{"compound": "Zr6CN5", "space_group": "C2/m", "method": "r2SCAN", "remark": "100% if the elements aren't told apart", "relative area of the most exposed facet family in the Wulff construction [%]": 67}
{"compound": "CsSc17Hf5Se24S12", "space_group": "P1", "method": "r²SCAN+rVV10", "relative area of the most exposed facet family in the Wulff construction [%]": 25}
{"compound": "Th3Zr3CN5", "space_group": "Cm", "method": "r2SCAN", "remark": "98% if the elements aren't told apart", "relative area of the most exposed facet family in the Wulff construction [%]": 65}
{"compound": "BaHf6Ta2Sb4S24", "space_group": "P1", "method": "r2SCAN", "relative area of the most exposed facet family in the Wulff construction [%]": 56}
{"compound": "NaSr6O6(O2)", "space_group": "P21/c", "method": "r2SCAN", "relative area of the most exposed facet family in the Wulff construction [%]": 67, "degree of flatness of the equilibrium particle shape": 3.68}
{"compound": "CsLi14TaSb4S20", "space_group": "P2_1", "method": "r²SCAN+rVV10", "relative area of the most exposed facet family in the Wulff construction [%]": 58, "elongation of the equilibrium crystal shape": 1.11}
{"compound": "KSc4Zr4Nb2C9F2", "space_group": "R-3m", "method": "r2SCAN", "relative area of the most exposed facet family in the Wulff construction [%]": 82, "elongation of the equilibrium crystal shape": 1, "ECS sphericity": 0.42}
{"compound": "PbScHf3Ta2Sb3S18", "space_group": "P321", "method": "r2SCAN", "relative area of the most exposed facet family in the Wulff construction [%]": 73, "degree of flatness of the equilibrium particle shape": 5.64, "elongation of the equilibrium crystal shape": 1, "nanoparticle formation energy (size 5 nm) [eV per atom]": -1.095}
{"compound": "Na4Ni7O16", "space_group": "P-1", "method": "r²SCAN+U", "relative area of the most exposed facet family in the Wulff construction [%]": 43}
{"compound": "CsNaCa6Ge2As2", "space_group": "P2/m", "method": "r2SCAN", "relative area of the most exposed facet family in the Wulff construction [%]": 73, "degree of flatness of the equilibrium particle shape": 5.04, "elongation of the equilibrium crystal shape": 1.04, "nanoparticle formation energy (size 5 nm) [eV per atom]": -0.773}
{"compound": "Sc2Hf4GeSe12", "space_group": "C2/m", "method": "r2SCAN", "relative area of the most exposed facet family in the Wulff construction [%]": 79, "degree of flatness of the equilibrium particle shape": 6.73, "elongation of the equilibrium crystal shape": 1.18, "nanoparticle formation energy (size 5 nm) [eV per atom]": -1.432}
{"compound": "RbHf3N4", "space_group": "P-6m2", "method": "r2SCAN", "relative area of the most exposed facet family in the Wulff construction [%]": 63, "elongation of the equilibrium crystal shape": 1, "ECS sphericity": 0.71}